Computed values

## PbAl2O4 (Ama2)
HSE06 hybrid DFT results
computed smallest direct gap: 5.27 eV
computed energy gap including spin-orbit interaction: 5.01 eV